DFT results

| Compound | Symmetry | Method | Calculated smallest direct gap [eV] |
|---|---|---|---|
| AgBiCl₄ | C2/m | vdW-DF-C09 | 1.436 |